Crystal; Space group; System; Method; Remark; Result
Bi at an W site in a-W39Si23N38; -; site-averaged; PBEsol on r2SCAN geometries; "not checked against measurements; a learned potential made the glass"; substitution energy relative to bulk Bi and bulk W 2.50 eV
tetragonal BaTiO3; P4mm; Sr_Ti; r2SCAN with HSE06 band edges; "the perfect host is probably unstable at 0 K; the host's gap is unsure; the carriers probably lie mostly on the host's atoms"; "(0/2-) thermodynamic transition level above the valence band edge 0.65 eV; (0/2-) thermodynamic transition level below the conduction band edge 2.66 eV"